{"compound": "Cl2 F4 Rb2 W1", "space_group": "C2/m", "system": "(010)-oriented surface, 9.2 Å thick", "method": "DFT (PBEsol)", "work function [eV]": 2.89}